compound	space group	case	theory	result
D023 hafnium trialuminide	-	+2% strain along [001], no Poisson relaxation	PET-OMat-S (machine-learned potential)	total energy per atom referenced to zero strain 3.507 meV per atom; stress along the uniaxial loading direction (positive for tension) 3.272 GPa
TaW6	Fmmm, No. 69	-	SevenNet-l3i5 (machine-learned potential)	formation energy from the elements -0.04 eV atom⁻¹